DFT results

B2 O1 Ti2 in No. 187, compare: mixture; PBEsol; band gap calculated with the PBEsol functional: 0.00 eV
Bi2 Pt1 Se4 Te1 in No. 156, compare: mixture; PBEsol; band gap calculated with the PBEsol functional: 0.00 eV
TiNiB in Cmcm, compare: mixture; PBEsol; band gap calculated with the PBEsol functional: 0.00 eV
Y2Pd6B (yttrium palladium boride) in No. 123, compare: structure; PBEsol; band gap calculated with the PBEsol functional: 0.00 eV